| Crystal | Symmetry | Case | Theory | Remark | Result | observed |
|---|---|---|---|---|---|---|
| tetragonal TiTaAl6 | P4/mmm | neutral Ti vacancy (VTi), 32-site supercell, all Δμ = 0 relative to the elemental phases | PBEsol | doubtful: it includes the strain energy of another functional's geometry | energy of formation 2.74 eV | - |
| inverse Heusler Mn2RuSi | - | (110) slab, d_slab = 4.0 Å | PBEsol | - | mean density of states in a window of roughly ±0.2 eV centred on EF 1.187 states/eV per atom; spin polarization near the Fermi level -7.99 %; maximum local spin moment 3.213 μ_B | - |
| Al3NP2 | C222 | - | PBEsol | - | length of lattice vector a 5.091 Å; unit-cell parameter b 15.20 Å; cell length c 5.099 Å | - |
| GaAl4P3As2 | Imm2 | - | PBE0@PBE | - | theoretical lowest direct bandgap 2.779 eV | - |
| SiC | P63/mmc | - | PBEsol | - | length of lattice vector a 2.855 Å; cell length c 4.739 Å; calculated density 3.981 g/cm^3; average nearest-neighbour interatomic distance 2.030 Å; min. internuclear distance 2.030 Å | SiC (moissanite (hexagonal), P63mc): density = 3.2 g/cm³ |
| ReO3-type WO3 | - | neutral O vacancy (VO), periodic cell with 32 atoms | r2SCAN | doubtful: the moment doesn't fit the electron count, so bands are partly filled on this k-mesh | M_tot per cell 0.667 μ_B; maximum local spin moment 0.161 μ_B | - |
| W2Mo2S3Se5 | P3m1 | neutral S-on-Mo antisite (next to 6 Se), 36-atom cell, from the pure elements | rev-vdW-DF2 | doubtful: it includes the strain energy of another functional's geometry | energy of formation 4.78 eV | - |
| tetragonal YScN2 | P4/mmm | - | PBE | - | average volume per atom 13.2 Å³ per atom | - |
| trigonal ordered CuGa0.5In0.5O2 | P-3m1 | neutral In vacancy (VIn), periodic cell with 32 atoms | PBEsol | - | M_tot per cell 2.999 μ_B; maximum local spin moment 0.223 μ_B | - |
| La3ScCo4Te4 | P-43m | - | PBEsol | - | electron effective mass m* 0.64 m_e | - |
| 3R-WS2 | - | isolated sheet, N = 3 layers | HSE06@PBE | doubtful | conduction band minimum below the vacuum level 3.64 eV | - |
| hexagonal TaN | P6_3/mmc | (10-10) slab, d_slab = 7.6 Å | PBE | - | average nearest-neighbour interatomic distance 2.177 Å; film thickness t from the outermost nuclear positions 6.303 Å; min. internuclear distance 2.124 Å | - |
| tetragonal HfZr2CN2 | I4mm | (110) slab, d_slab = 4.6 Å | PBE | - | vacuum work function 2.59 eV | - |
| ZrSiO4 | I41/amd | - | PBEsol | - | theoretical widest DOS gap near the Fermi level EF 4.695 eV; theoretical HOMO-LUMO gap 4.695 eV | band gap = 6.5 eV (body-centred tetragonal, approximate) |
| tetragonal ordered AlP0.6Sb0.4 | I-4m2 | - | PET-OMat-S+D3(BJ) (machine-learned potential) | - | E_form -0.31 eV/atom | - |
| InCr3O4Cl4 | - | isolated sheet | LDA | - | net magnetization 0.75 μ_B/atom | - |
| hexagonal ordered Ge0.75Si0.25 | P-6m2 | In dopant on a Si site (InSi), sublattice concentration 1/8 | LDA | - | ΔE_sub 0.67 eV | - |
| GeSi3O8 | P2/m | P substituting for O (site 1 of 4), 6.25% P | PBEsol+D3(BJ) | - | theoretical widest DOS gap near the Fermi level EF 1.377 eV; theoretical HOMO-LUMO gap 0.127 eV | - |
| α-Ga2O3 | - | (0001) slab, d_slab = 6.7 Å | LDA | - | theoretical lowest direct bandgap 3.232 eV | bulk Ga2O3 (corundum, R-3c): smallest direct gap = 5.32 eV |
| FeCoNi | I4mm | (100) surface, 4.9 Å film | revPBE | doubtful: it includes the strain energy of another functional's geometry | surface energy per unit area 2.55 J m-2 | - |
| tetragonal LiAl3 | I4/mmm | (100) slab, d_slab = 12.1 Å | PW91 | doubtful: it includes the strain energy of another functional's geometry | surface energy per unit area 0.86 J m-2 | - |
| MgCd2Te3 | P3m1 | - | r2SCAN | doubtful: it includes the strain energy of another functional's geometry | E_form -0.73 eV/atom | - |
| orthorhombic ordered Mg0.8Zn0.2O | Immm | (001) slab, d_slab = 7.4 Å | LDA | - | IP 4.83 eV | - |
| Ti2Ag | I4/mmm | (110) surface, 4.0 Å film | PBE | - | mean density of states in a window of roughly ±0.2 eV centred on EF 1.482 states/eV per atom | - |
| cubic ordered Al0.75Ga0.25As | P-43m | neutral interstitial Ga (Ga_i), 32-site supercell, all Δμ = 0 relative to the elemental phases | PBE+D3 | doubtful: it includes the strain energy of another functional's geometry | energy of formation 2.79 eV | - |
| tetragonal Ga2Ta3 | P4/mbm | (100) slab, d_slab = 10.2 Å | RPBE | - | vacuum work function 4.22 eV | - |
| monoclinic ordered Ga0.2Al0.8 | C2/m | - | MACE-MPA-0 (machine-learned potential) | - | bulk modulus B0 78 GPa | - |
| orthorhombic ordered CdS0.2Se0.8 | Imm2 | - | PBE+D3(BJ) | - | hole effective mass (harmonic mean over directions) 0.198 m_e | - |
| hexagonal CoAgCu2 | P-6m2 | (11-20) slab, d_slab = 7.8 Å | PBEsol | - | mean density of states in a window of roughly ±0.2 eV centred on EF 0.730 states/eV per atom; spin polarization near the Fermi level -45.29 %; maximum local spin moment 1.780 μ_B | - |
| Hf3ZrO8 | Amm2 | neutral O vacancy (site 2 of 6), 24-atom cell, from the pure elements | PBE | - | energy of formation 5.80 eV | - |
| monoclinic ordered Hf0.5Ti0.5Nb2MnP2 | Pm | - | RPBE | - | net magnetization 0.31 μ_B/atom | - |
| monoclinic Al13Os4 | C2/m | Cd dopant on an Al site (CdAl) (site 1 of 7), x_Cd = 3.85% | PBE | - | length of lattice vector a 17.95 Å; unit-cell parameter b 4.224 Å; cell length c 7.816 Å; average distance from the dopant site to its 10 nearest neighbors 2.914 Å; per-atom volume change ΔV/V0 1.239 % | - |